MACE-MPA-0 (machine-learned potential) gives AgGaSn2 (P4/mmm) a B_0 of 51 GPa. PET-OMAD-S (machine-learned potential) gives GeSc8Se4Sn3 (R-3m, rhombohedral) a B_0 of 72 GPa. PBEsol gives Cs2Ni3S4 (Fmmm) a B_0 of 24 GPa. PBEsol gives MgPd3Cu2 (P-3m1) a B_0 of 155 GPa.